DFT results

compound, symmetry, system, theory, remark, result
rock-salt ScSe, Fm-3m, "(110) surface, 9.5 Å film", r2SCAN meta-GGA, -, calculated band gap 0.00 eV
Ga4NP2As, No. 8, "Si_N defect, site fraction 1/4", r²SCAN+D4, -, substitution energy 1.22 eV
Zr2Ti4C5, No. 166, -, MS1, -, density of states within about 0.4 eV of the Fermi level 0.455 states/eV per atom
Sn3AsTe2, No. 139, -, r²SCAN-L, doubtful, density of states within about 0.2 eV of the Fermi level 0.425 states/eV per atom
alpha-PbCl2-type MnF2, -, "(010) facet, t_film = 10.5 Å", DFT (PBEsol), "not the ground state; doubtful: the cells may differ in a second way, such as a distortion that only some of them made, so their differences needn't come from the stated change", surface energy 0.23 J/m2
CuSnBi, F-43m, "In substituting for Sn, 1 in 8", HSE06 hybrid DFT, doubtful: it includes the strain energy of another functional's geometry, substitution energy -0.18 eV
Ni4CaO8, No. 166, "Si_O defect (site 1 of 2), site fraction 1/16", DFT (PBEsol), doubtful, density of states within about 0.4 eV of the Fermi level 0.401 states/eV per atom; spin polarisation near the Fermi level 48.48 %; net spin moment of the cell 3.993 μB; largest spin moment on one atom 0.806 μB
Pd2Pt3Fe4, No. 12, "(100) facet, t_film = 8.0 Å", BEEF-vdW, doubtful: it includes the strain energy of another functional's geometry, surface energy 1.90 J/m2